First-principles data

We ran LAK on r2SCAN geometries on an In atom (bonded to 6 O; to 5 O without the defect; 3.92 Å from the defect) at an O vacancy (charge +2; the missing O was bonded to 2 Ga and 1 Zn; nearest metals Ga at 1.9 Å, Zn at 1.9 Å, Ga at 2.0 Å, Zn at 3.2 Å and Zn at 3.3 Å) in amorphous phase of InGaZnO4 (3 K/ps quench) (remark: such values missed their lab check, which had only other elements; a learned potential made the glass) and found that its C_Q (e²qQ/h) of ¹¹⁵In is 175 MHz.